First-principles data

| crystal | space group | case | theory | result |
|---|---|---|---|---|
| NiIrCl<sub>6</sub> | P-31c, #163 | 193Ir Mössbauer spectrum | r2SCAN+rVV10 | δ<sub>IS</sub> (Ir, rel. to Ir metal) -1.16 mm/s |
| Sr<sub>2</sub>Rh<sub>2</sub>Al | Immm, #71 | - | r²SCAN | interband contribution to ε<sub>2</sub> at 0.5 eV 38; interband contribution to ε<sub>2</sub> at 0.75 eV 18; interband contribution to ε<sub>2</sub> at 1 eV 14; interband contribution to ε<sub>2</sub> at 1.25 eV 14; interband contribution to ε<sub>2</sub> at 1.5 eV 11; interband contribution to ε<sub>2</sub> at 2 eV 11 |
| NaLuRuH<sub>6</sub> | F-43m, #216 | - | r²SCAN | highest H NQR frequency 0.050 MHz |
| YZr5Ru6 | Cmmm | - | r²SCAN | ρλ figure of merit along the worst transport axis 18.3 ×10⁻¹⁶ Ω m² |
| Rb<sub>2</sub>LaPuO<sub>6</sub> | Fm-3m, #225 | - | r²SCAN | m<sub>e</sub>* 18.00 m0 |
| Ti2NbIr | Fm-3m | - | r²SCAN | occupation n_3d per Ti atom 2.9; mean energy of the filled titanium 3d states measured from the Fermi level -1.69 eV; occupation n_4d per Nb atom 4.6; mean energy of the filled niobium 4d states measured from the Fermi level -1.53 eV; occupation n_5d per Ir atom 7.9; mean energy of the filled iridium 5d states measured from the Fermi level -3.35 eV |
| C<sub>14</sub>H<sub>8</sub>CuN<sub>6</sub>O<sub>2</sub> | P-1, #2 | - | r2SCAN+rVV10 | mean Bader charge on copper atoms 1.08 e; mean Bader charge on carbon atoms 0.37 e; mean Bader charge on oxygen atoms -0.58 e; mean Bader charge on nitrogen atoms -1.01 e; mean Bader charge on hydrogen atoms 0.12 e |
| Mg<sub>2</sub>AgGa<sub>2</sub> | P4/mbm, #127 | - | r²SCAN | interband contribution to ε<sub>2</sub> at 0.5 eV 19; interband contribution to ε<sub>2</sub> at 0.75 eV 14; interband contribution to ε<sub>2</sub> at 1 eV 31; interband contribution to ε<sub>2</sub> at 1.25 eV 32; interband contribution to ε<sub>2</sub> at 1.5 eV 45; interband contribution to ε<sub>2</sub> at 2 eV 30 |